Computed values

According to DFT-LDA, magnesium substituting for mercury in Hg4Pt [Im-3m] (Mg doping level: 5%) has a density of states within about 0.4 eV of the Fermi energy of 0.079 states/eV per atom.
According to GGA-PBEsol, a neutral titanium-on-silicon antisite defect (site 4 of 4) in ordered Hf0.5Ti0.5Si2 [Amm2] (30-atom supercell) has a density of states within about 0.4 eV of the Fermi energy of 0.380 states/eV per atom.
At the optB88-vdW level, hcp copper (-1.2% biaxial strain in the (0001) plane) (remark: doubtful) shows a density of states within about 0.4 eV of the Fermi energy of 0.305 states/eV per atom.
According to GGA-PBEsol, a neutral titanium vacancy in CN3Nb2Ti2 [Cmmm] (32-atom supercell) has a density of states within about 0.4 eV of the Fermi energy of 0.336 states/eV per atom.
At the GGA-PBE level, a neutral tin vacancy (site 1 of 3) in ordered Sn0.375Si0.125Ge0.5 [P3m1] (32-atom supercell) shows a density of states within about 0.4 eV of the Fermi energy of 0.246 states/eV per atom.
According to r2SCAN+rVV10, MoS4Ta [P-6m2] (+1% biaxial strain in the (0001) plane) has a density of states within about 0.4 eV of the Fermi energy of 0.320 states/eV per atom.
At the DFT-LDA level, NiPtSi2 [Pmn2_1] shows a density of states within about 0.4 eV of the Fermi energy of 0.274 states/eV per atom.
At the GGA-PBEsol level, cadmium substituting for bismuth in Laves phase Bi2Cs [Fd-3m] (1/16 substitution) (remark: doubtful) shows a density of states within about 0.4 eV of the Fermi energy of 0.366 states/eV per atom.